When Zr3Ni3Sb4 (space group No. 220) is calculated with HSE06+D3, the calculated least direct gap is 0.96 eV, the density is 8.84 g/cm³ and the energy above competing phases is -78 meV/atom. We ran r²SCAN+rVV10 on LaGaBiSb (space group No. 20) and found that its bulk modulus is 61 GPa.